Calculated properties

When CaZnAl2 (R-3m, No. 166) is calculated with AM05, the density of states within about 0.2 eV of the Fermi energy is 0.437 states/eV per atom and the average electron speed at the Fermi level is 6.445 10⁵ m/s. We ran SevenNet-0 (machine-learned potential) on SrCaMgGa (F-43m) and found that its enthalpy of formation is -0.2 eV/atom. We ran GGA-PBEsol on In2Al2P3Sb (R3m, No. 160) (ε_biax = +2% in the (11-20) plane) (remark: without LO-TO splitting) and found that its highest-frequency Γ mode without LO–TO splitting is 411 cm^-1. We ran DD-r2SCANH on Ba6SeTe3S2 (C2, No. 5) and found that its theoretical lowest direct band-gap energy E_dir is 3.176 eV. When Mn2Fe2PdPt (P2/m, No. 10) is calculated with GGA-PBEsol (remark: not the ground state), the lowest Γ-point phonon frequency excluding acoustic modes (imaginary reported as negative) is 93.67 cm^-1. When BaSrPtCl (P21/m, No. 11) is calculated with MACE-MPA-0 (machine-learned potential), the enthalpy of formation is -1.4 eV/atom. We ran r²SCAN on Mg3PtCu2 (P4/mmm, No. 123) and found that its average volume per atom is 15 Å³ per atom. When ZnTiIrGa (F-43m, No. 216) (cell parameters taken from MgTiIrGa) is calculated with HSE03, the theoretical lowest direct band-gap energy E_dir is 0.903 eV. We ran r²SCAN on CsClF2 (C2/m, No. 12) and found that its shear modulus (VRH average) is 2.89 GPa, its VRH-averaged elastic modulus E is 7.92 GPa, its νH is 0.371, its polycrystalline longitudinal sound velocity is 2.164 km/s and its vt (polycrystal) is 0.980 km/s. When BaCu3O4 (Cmmm, No. 65) is calculated with EV93, the density of states within about 0.4 eV of the Fermi energy is 0.186 states/eV per atom, the electron spin polarization in an energy window around EF is 15.65 % and the largest local magnetic moment (spin contribution) is 0.428 Bohr magnetons. We ran HISS+SOC on AgCu2PSe4 (I-42m, No. 121) and found that its theoretical lowest direct band-gap energy E_dir is 1.678 eV. We ran r2SCAN+D3(BJ)-ATM+SOC on In4GaAs5 (Imm2) (-3% uniaxial strain along [100], other dimensions held) (remark: doubtful: the gap is so narrow that the bands may be crossed or inverted) and found that its theoretical lowest direct band-gap energy E_dir is 0.112 eV. Experiment gives Ga0.2In0.8As (alloy, F-43m) a band gap of 0.51 eV (film, 300 K, direct; epitaxial single crystal on (100) GaAs, n = 1e17-1e18 cm-3, electroreflectance). We ran EAM (force field) on Pt2Ag3 (R-3m, No. 166) and found that its average volume per atom is 16 Å³ per atom. We ran r2SCAN+SOC on CaAg3Ga2 (Cmmm) and found that its theoretical energy gap is 0.0 eV. When AuI (P-3m1) is calculated with PET-MAD-S 1.6+D3(BJ) (machine-learned potential) (remark: without LO-TO splitting), the highest-frequency Γ mode without LO–TO splitting is 114 cm^-1. When TaV2N3 (P63mc, No. 186) is calculated with GGA-PBEsol, the density of states within about 0.4 eV of the Fermi energy is 0.538 states/eV per atom, the shear modulus (VRH average) is 63.47 GPa, the VRH-averaged elastic modulus E is 175.8 GPa, the stiffness matrix element C11 is 319.3 GPa, the stiffness matrix element C12 is 183.0 GPa and the stiffness matrix element C13 is 207.6 GPa. When CsKIn2O2 (Cm) (+3.6% shear strain between [001] and [010]) is calculated with GGA-PBEsol (remark: without LO-TO splitting), the highest-frequency Γ mode without LO–TO splitting is 378 cm^-1. We ran AM05 on Sc2RuPd (P4/mmm) and found that its average volume per atom is 17 Å³ per atom. We ran GGA-PBEsol on CaMnF6 (R-3, No. 148) (uniaxial strain ε = -4.5% along [0001]) (remark: doubtful: two programs disagree under PBEsol) and found that its lowest Γ-point phonon frequency excluding acoustic modes (imaginary reported as negative) is 68.30 cm^-1. We ran HSE on K2MgSiS4 (I-42m) and found that its theoretical lowest direct band-gap energy E_dir is 4.890 eV. When Hf2ZrIn9 (Fmmm, No. 69) is calculated with GGA-PBEsol, the polycrystalline longitudinal sound velocity is 4.122 km/s, the vt (polycrystal) is 2.388 km/s and the Debye temperature ΘD from the average sound velocity is 283.2 K. When HfTi3N4Br4 (Pm, No. 6) is calculated with r2SCAN0+SOC (remark: doubtful: it includes the strain energy of another functional's geometry), the energy of mixing ΔE_mix (reference states: TiNBr and HfNBr, both in space group R-3m) is 14.18 meV per atom. We ran GGA-PBEsol on Ba4SiGe3O12 (P1) and found that its total (electronic + ionic) dielectric constant is 12. We ran MS-PBEl on W4AlC (I422, No. 97) and found that its average volume per atom is 13 Å³ per atom. We ran WC on ScLaAl2Si2 (P-3m1, No. 164) and found that its density of states within about 0.2 eV of the Fermi energy is 0.316 states/eV per atom. When V4Pt (C2/m, No. 12) is calculated with MACE-MPA-0 (machine-learned potential), the enthalpy of formation is -0.3 eV/atom. We ran LDA on Ga3AlPAs3 (Pmm2, No. 25) (uniaxial strain ε = +0.75% along [010]) and found that its energy difference ΔE with respect to the unstrained lattice is 0.442 meV per atom and its axial stress under uniaxial loading (tensile positive) is 0.890 GPa. When ordered Al0.5Ga0.5N (P3m1, No. 156) (superlattice with 4/4 periodicity) is calculated with AM05, the average volume per atom is 11 Å³ per atom. We ran r2SCANh on RuNO2F6 (Cmmm, No. 65) (6 GPa) and found that its magnetic moment is 0.3 μ_B/atom. When ordered Hg0.75Zn0.25Se (R3m, No. 160) (ε_biax = +1% in the (11-20) plane) is calculated with GGA-PBEsol, the average volume per atom is 27 Å³ per atom. We ran LDA on MnIr (Pmma, No. 51) and found that its density of states within about 0.4 eV of the Fermi energy is 0.880 states/eV per atom and its largest local magnetic moment (spin contribution) is 1.080 Bohr magnetons. When Ga3NAs2 (P3m1, No. 156) (3 GPa) is calculated with MS-PBEl, the average volume per atom is 19 Å³ per atom.